{"formula": "initially bare Si(100), with buckled dimers (p(2×2)), then modified (added Br: 6.8 per nm²)", "case": "recoil ejection of SiBr from the surface, kick along the outward normal to the group SiBr as a whole, which has 3 Si-Si bonds to the surface and whose Si lies 2.10 Å below the highest atom, 1.18 nm² cell at 0 K, one trajectory after a recoil of 16.57 eV", "xc": "r2SCAN molecular dynamics", "magnetic moment summed over the atomic spheres of the SiBr at 81.56 fs [μB]": 0.23, "magnetic moment summed over the atomic spheres of the SiBr at 95.44 fs [μB]": 0.27, "magnetic moment summed over the atomic spheres of the SiBr at 107.73 fs [μB]": 0.18, "magnetic moment summed over the atomic spheres of the SiBr at 122.6 fs [μB]": 0.19}